Simulation summary

With RPBE//r2SCAN+rVV10, we obtain for the reaction O-Zr(MeCp)2(OMe)* + H2O → O-Zr(MeCp)2(OH)* + MeOH (co-reactant's ligand exchange; following O-H* + Zr(MeCp)2Me(OMe) → O-Zr(MeCp)2(OMe)* + CH4; the grafted Zr is bonded to one O of the surface) on α-cristobalite SiO2(101) with a single-silanol surface concentration of 4.9 × 10¹⁴ cm⁻² (1.63 nm² cell) (remark: not checked against measurements) a pre-reaction adsorption energy (negative = energetically favorable) of -0.17 eV, a reaction energy from separated reactants to separated products of -0.42 eV, a net energy change from isolated reactants to isolated products at the most favorable site examined of -0.41 eV, a ΔE (separated reactants → adsorbed products, before desorption) of -0.42 eV and a desorption energy of the gaseous byproduct of 0.00 eV.

Calculations on the band of the wag of CH2 bonded to C and three Mo (one mode per cell) at the reacting site after the step ZnEt2 → ZnEt* + Et* on uncovered (110) face of molybdenum (1.1 nm² cell) with rev-vdW-DF2 (remark: such values missed their lab check in r2SCAN+rVV10; the product may have lower forms) yield an ω_harm of 1160 cm⁻¹.

Calculations on the reaction SiH3CH3* → CH3* + SiH3* on Si-terminated MnP-type RhSi(011) (axes b < a < c) precovered with 8.8 Cl per nm² (1.58 nm² cell) with rev-vdW-DF2 (remark: this method missed its lab check on clean surfaces' barriers; the saddle has no imaginary mode on a rigid slab; it binds differently on the clean surface) yield a coverage-induced shift of the transition-state energy from its clean-surface value, both relative to the gas phase of -0.86 eV.

Calculations on a C dangling bond (backed by three C, a C on a Si site of the top layer) with added S near the interface of SiO2 on the polar faces of 4H-SiC (model 4) (1.1 Å into the 4H-SiC from interface 1, the Si face, (0001), of 4H-SiC against SiO2) with HSE06 (remark: one site in one model; its depth differs with its charge; this method missed its lab check) yield a 33S isotropic hyperfine interaction at the main spin-bearing atom, charge state +1 of 13.8 MHz.

With r2SCAN ΔSCF on r2SCAN+rVV10 geometries, we obtain for a surface Al atom (bonded to 3 N, and to Cl of the adsorbate; 1.7 Å below the adsorbate-free surface's top heavy atom; one of 2 alike) beside intact adsorbed ZrCl4 on AlN(0001) with 0.75 F per top-layer Al atom (coverage 1.00 per nm²) (remark: its lab check passed, but had no case like this; the slab has an unscreened polarization field; the slab's own field lowers the top's lines by roughly 0.55 eV against the substrate's; its calibration, in a metal, may not carry over; a bond of the surface opens) a binding energy Eb of the aluminum 2p3/2 level with respect to the vacuum level of the surface without adsorbates (calibrated to one measured line) of 80.34 eV.

With HSE06, we obtain for C on the Si site neighboring a vacant Si site in 4H-silicon carbide (in its lowest form at each charge) (remark: the spin is unsure; not checked against measurements) a lowest principal elastic dipole moment at charge -2 and EF = Ev (positive sign: defect expands the lattice) of -14.3 eV, a second-largest principal value of the elastic dipole tensor Pij at q = -2 with the Fermi level at the valence band edge (positive sign for expansion) of -13.6 eV and a largest elastic dipole eigenvalue at charge -2, Fermi energy at the valence-band maximum (positive if the lattice expands) of 1.0 eV.

With HSE06, we obtain for an oxygen vacancy (V_O) in the vicinity of the β-Ga2O3(010)/amorphous SiO2 interface (0.4 Å into the amorphous SiO2 from interface 1, at a site bonded to 2 Ga + 1 Si, Fermi level at the VBM of β-Ga2O3, against O2 molecules) (remark: one site in one model; not converged with the cell's size; not checked against measurements) an E^f (q = +2) of -1.71 eV and an E^f (q = +1) of 2.04 eV.

With r2SCAN with a full core hole, we obtain for an O atom (neighbours Zn at 1.96 Å (which has 4 O), In at 2.11 Å (5 O), In at 2.17 Å (4 O), In at 2.37 Å (6 O); 2.52 Å from the defect) at an O vacancy (charge +2; the missing O was bonded to 4 In; nearest metals In at 2.2 Å, In at 2.3 Å, In at 2.4 Å, In at 2.8 Å and Zn at 3.2 Å) in indium zinc oxide (amorphous, 1 In per 1 Zn) (remark: such values missed their lab check; a learned potential made the glass) an O K-edge onset energy relative to that of the same atom in the defect-free cell of 0.66 eV and a centre-of-gravity shift of the O K-edge absorption spectrum with respect to the same atom in the defect-free cell of -0.41 eV.

Calculations on the etch step (*Si)2SiI2 + I(g) → (*Si)SiI3 + *Si• (I• breaking the Si-Si back bond; once the site has reacted with 1 HI) on Si(111), with one H on each top Si atom (1.15 nm² cell) with r2SCAN+rVV10 (remark: the path was followed in a higher electronic state) yield a length of the newly formed Si-I bond in the product of 2.48 Å.

With HSE06 on r2SCAN geometries, we obtain for an O atom (bonded to 4 In; 3.78 Å from the defect) at interstitial H (charge -1; as a hydroxyl; nearest metals Zn at 2.5 Å, In at 2.7 Å, In at 2.9 Å, In at 2.9 Å and In at 3.1 Å) in amorphous In-Zn oxide (In:Zn = 5:1) (remark: such values missed their lab check; a learned potential made the glass; it may ionize in a larger cell; metals trap two of the electrons, and in HSE06 such forms are almost never as stable as charge +1; includes a lasting rearrangement of the glass) a C_Q(¹⁷O) of -3.10 MHz.

With transition-state theory on r2SCAN+rVV10, we obtain for the reaction Ta-N + NH3 → Ta-NH2 + H-N of one molecule with one Ta-N bond in glassy Ta3N5 (at one 2.04 Å bond picked as typical, with the attacked Ta bonded to 6 N, and the leaving N to 4 Ta at angles of 99°, 112° and 127° to the bond) (remark: not checked against measurements; a learned potential made the glass; other bonds change too; may be several orders of magnitude too high; the search is unsure in glasses with a metal; includes the molecule's move from another atom, where it may react more easily; the attacked bond doesn't fully break; no tunnelling or back reaction) a log10 of the rate constant in s⁻¹ from the pre-reaction complex at 25 °C of -42.3.

Calculations on randomly distributed substitutional As on Ru sites in ruthenium (P63/mmc) (3.1 per 100 lattice sites) with LDA on PBEsol geometries yield a N(EF) of 0.80 states/(eV atom).